DFT results

PET-MAD-S 1.6 (machine-learned potential) gives the tetragonal GaHfSc2(110) surface [P4/mmm] (t_film = 4.5 Å) a surface formation energy of 1.24 J m-2.